Ti2Si2O7 in No. 12 by HSE06 -> absolute ratio of negative- to positive-Grüneisen mode contributions to thermal expansion at room temperature (HSE06) 13 %, mean linear thermal expansivity at room temperature from fully quasi-harmonic HSE06 phonons 3.3 ppm/°C, HSE06-calculated strength of the thermoelastic relaxation at room temperature 1.79 parts per thousand
Ga2SbP in No. 115 by first-order quasi-harmonic phonons in HSE06 (with r²SCAN's k-mesh correction) -> absolute ratio of negative- to positive-Grüneisen mode contributions to thermal expansion at room temperature (HSE06) 9 %
Al in No. 225 by first-order quasi-harmonic phonons in HSE06 (with r²SCAN's k-mesh correction) -> absolute ratio of negative- to positive-Grüneisen mode contributions to thermal expansion at room temperature (HSE06) 0.00 %
Sr6Mg23 in No. 225 by first-order quasi-harmonic phonons in HSE06 (with r²SCAN's k-mesh correction) -> absolute ratio of negative- to positive-Grüneisen mode contributions to thermal expansion at room temperature (HSE06) 0.00 %
CaFe2O4 in No. 62 by HSE06 -> absolute ratio of negative- to positive-Grüneisen mode contributions to thermal expansion at room temperature (HSE06) 0.00 %, mean linear thermal expansivity at room temperature from fully quasi-harmonic HSE06 phonons 11.4 ppm/°C